According to r²SCAN, Cd₃Mg₃S₅Te [P3m1] has a CBM effective mass of 0.21 m₀.
At the TM level, AlB₄N₅ [I4̄m2] (at 10 GPa) shows an atomic volume of 6.5 Å3/atom.